Crystal	Space group	System	Theory	Largest effective NLO coefficient among phase-matching directions at 2090 nm [pm/V]	NLO FOM d²/n³ (phase-matched, 2090 nm) [pm²/V²]	Kurtz–Perry effective NLO coefficient d$_{KP}$ at a fundamental wavelength of 2090 nm [pm/V]	Maximum SHG coefficient d for parallel pump and harmonic polarizations at 2090 nm [pm/V]
BaSi3P2S4	C2	wavelength: 2090	at 2090 nm, r2SCAN carried to HSE06's gap by Miller's rule	14.12	14.35	13.59	23.03
LiAlS$_{2}$	#33	wavelength: 2090	at 2090 nm, r2SCAN carried to HSE06's gap by Miller's rule	1.38	0.255	1.42	1.77